DFT results

Compound; Space group; Method; Density [g/cm³]; Energy above competing phases [meV/atom]; Cohesive energy [eV/atom]; States at Fermi level [per eV per atom]
cubic Zr4Ni4Pb3Bi; P-43m, no. 215; r²SCAN; 9.95; 5; 4.83; 0.29